Ba2Pd6ZnGe (space group #12) by r²SCAN -> unscreened plasma energy of free electrons 2.86 eV, least unscreened plasma energy over polarisations 2.49 eV, sunlight absorbed by an opaque piece 48 %, daylight through a 10 nm film 25 %, width of hyperbolic range 0.00 eV, mean interband ε2 from 800 to 2500 nm 22
Ti8Ga4CN3 (space group #164) by r²SCAN -> elastic constant (C11) 321 GPa, elastic constant (C12) 73.4 GPa, elastic constant (C13) 102 GPa, elastic constant (C33) 298 GPa, elastic constant (C44) 128 GPa, elastic constant (C14) 0.8 GPa
C14H12BrNO (space group #4) by r²SCAN+rVV10 -> electrons per atom (filled shells, C 2p) 2.8, band centre from the valence band top (filled shells, C 2p) -5.17 eV, electrons per atom (filled shells, H 1s) 0.6, band centre from the valence band top (filled shells, H 1s) -5.85 eV, electrons per atom (filled shells, O 2p) 4.1, band centre from the valence band top (filled shells, O 2p) -4.99 eV
W2Ru5SiB2 (space group #127) by r²SCAN -> reflectance (450 nm) 52 %, reflectance (550 nm) 53 %, reflectance (633 nm) 56 %, reflectance (650 nm) 55 %
La2Pd4As3P (space group #115) by r²SCAN -> absorption of a small sphere in water (400 to 700 nm) 17 μm²/μm³, absorption of a small sphere in water (700 to 1350 nm) 8.2 μm²/μm³
Ni8ZnP2 (space group #2) by r²SCAN -> electrons per atom (filled shells, Ni 3d) 8.9, band centre from the Fermi level (filled shells, Ni 3d) -2.01 eV, electrons per atom (filled shells, Zn 3d) 10, band centre from the Fermi level (filled shells, Zn 3d) -7.18 eV, electrons per atom (filled shells, P 3p) 3.8, band centre from the Fermi level (filled shells, P 3p) -5.89 eV
TlPTeO5 (space group #2) by r²SCAN -> nearest neighbours (P–O) 1.50 Å, nearest neighbours (Te–O) 1.90 Å, nearest neighbours (Tl–O) 2.65 Å
Mg15Ag (space group #187) by r²SCAN -> absorption of a small sphere in water (400 to 700 nm) 4.5 μm²/μm³, absorption of a small sphere in water (700 to 1350 nm) 1.0 μm²/μm³
La3Rh8Au (space group #166) by r²SCAN (remark: metallic, and in good metals electrons carry most of the heat) -> bulk over shear modulus 3.24, longitudinal sound speed 4.43 km/s, transverse sound speed 2.07 km/s, mean sound speed 2.34 km/s, Debye temperature 263 K, minimum lattice thermal conductivity 0.68 W/(m K)
Sc3Zr3RuTe2 (space group P-62m) by r²SCAN -> states at the Fermi level 0.45 per eV per atom
Ag2HgSnSe4 (space group #31) by HSE06 + SOC -> mean electron mass 0.08 m_e
LaRuPd2Al4 (space group #166) by r²SCAN -> states at the Fermi level 0.45 per eV per atom
RbTl2TiI6 (space group #1) by r²SCAN+U+rVV10 -> volume 43.5 Å³/atom
NbRuRhGa (space group I-4m2) by r²SCAN -> absorption of a small sphere in water (400 to 700 nm) 6.4 μm²/μm³, absorption of a small sphere in water (700 to 1350 nm) 3.8 μm²/μm³
Pt3Cd (space group Cmmm) by r²SCAN -> elastic constant (C11) 281 GPa, elastic constant (C12) 203 GPa, elastic constant (C13) 153 GPa, elastic constant (C22) 274 GPa, elastic constant (C23) 180 GPa, elastic constant (C33) 313 GPa
Ca2IrSn2 (space group #12), 193Ir Mössbauer spectrum by r²SCAN -> isomer shift against Ir metal (Ir) 0.14 mm/s
InBi (space group P63mc) by r²SCAN+rVV10 -> electrons per atom (filled shells, In 5s) 1.2, band centre from the Fermi level (filled shells, In 5s) -5.64 eV, electrons per atom (filled shells, In 5p) 1.8, electrons per atom (filled shells, Bi 6s) 1.6, band centre from the Fermi level (filled shells, Bi 6s) -11.03 eV, electrons per atom (filled shells, Bi 6p) 3.4
C12H10N2O7S2Zn2 (space group #2) by r²SCAN+rVV10 shifted to the HSE06 gap -> refractive index at 589 nm (at 34° from a) 1.63, refractive index at 589 nm (at 30° from c) 1.96, refractive index at 589 nm (at 44° from b) 2.14
C8H6F3NO (space group #2) by r²SCAN -> r2SCAN gap without the coupling 3.72 eV
Ba4RhAuZn2 (space group #187) by r²SCAN+rVV10 -> mean Bader basin volume (Ba) 47.3 Å³, mean Bader basin volume (Rh) 32.0 Å³, mean Bader basin volume (Au) 33.5 Å³, mean Bader basin volume (Zn) 22.7 Å³
Co2ZnSi (space group #225) by r²SCAN -> interband ε2 (3 eV) 8.4, interband ε2 (5 eV) 12
La5Ag (space group P4/mmm) by r²SCAN -> elastic constant (C11) 55.0 GPa, elastic constant (C12) 9.2 GPa, elastic constant (C13) 24.8 GPa, elastic constant (C33) 46.3 GPa, elastic constant (C44) 26.3 GPa, elastic constant (C66) 8.4 GPa
ZrPt3 (space group #194) by r²SCAN -> states at the Fermi level per eV per atom of its element (Zr 4d) 0.083, states at the Fermi level per eV per atom of its element (Pt 5d) 0.13
PbPa2O7 (space group R-3m) by r²SCAN -> hole mass (in the ab plane) 3.3 m_e, hole mass (along c) 11 m_e
K2Cu2PuSe4 (space group #12) by r²SCAN+rVV10 -> nearest neighbours (Cu–Se) 2.44 Å, nearest neighbours (Pu–Se) 2.83 Å, nearest neighbours (K–Se) 3.27 Å
Pd3Au4Bi (space group #139) by r²SCAN -> mean Bader charge (Pd) 0.00 e, mean Bader charge (Au) -0.18 e, mean Bader charge (Bi) 0.73 e
C6H6BClO2 (space group P21/c) by r²SCAN+rVV10 -> electrons per atom (filled shells, C 2p) 2.8, band centre from the valence band top (filled shells, C 2p) -4.05 eV, electrons per atom (filled shells, H 1s) 0.6, band centre from the valence band top (filled shells, H 1s) -5.78 eV, electrons per atom (filled shells, B 2p) 1.3, band centre from the valence band top (filled shells, B 2p) -5.03 eV
C14H10N2O4PtS4 (space group P-1) by r²SCAN+rVV10 shifted to the HSE06 gap -> refractive index at long wavelengths 2.13, electronic permittivity 4.52, refractive index at 589 nm 2.26, birefringence at long wavelengths 0.865, birefringence at 589 nm 1.093, onset of direct absorption at 1 per μm 1.74 eV
KLi2CeI6 (space group #146) by r²SCAN+U -> mean Bader charge (K) 0.84 e, mean Bader charge (Li) 0.92 e, mean Bader charge (Ce) 1.88 e, mean Bader charge (I) -0.76 e
SrMg8Rh4 (space group #139) by r²SCAN -> width of hyperbolic range 0.00 eV, mean interband ε2 from 800 to 2500 nm 29
antiperovskite Y3SnC, 119Sn Mössbauer spectrum by r²SCAN -> isomer shift against CaSnO3 or SnO2 (Sn) 1.63 mm/s, quadrupole splitting (Sn) 0.00 mm/s
LaPdGa3 (space group #119) by r²SCAN -> states at the Fermi level 0.38 per eV per atom